Computed values

Task: estimate the optB86b-vdW on r²SCAN geometries result for Cd migration by the vacancy mechanism in ZrSi2 (space group Cmcm) (on Si's site, paired with a vacancy of Si, axes c < a < b, rich limits set by the pure elements or spontaneous vacancies, ignoring other compounds) (remark: the same calculation in r2SCAN missed its lab check; diffusion in real samples may be far faster).
Answer: activation energy of diffusion with equilibrium vacancies (Zr-rich) 1.22 eV and activation energy of diffusion with equilibrium vacancies (Si-rich) 2.22 eV